First-principles data

## intermetallic Pt2Ni3AgAl6 (Amm2, No. 38)
PET-OMat-S (machine-learned potential) results
bulk modulus: 151 GPa

## GaAlAgLiS4 (I-4, No. 82)
DFT-HSE06 results
bulk modulus: 56 GPa

## intermetallic LaLuBi2 (P4/mmm, No. 123)
DFT-r2SCAN results
bulk modulus: 54 GPa

## thallium chromium fluoride (TlCrF6) (R-3, No. 148)
DFT-r2SCAN results
bulk modulus: 33 GPa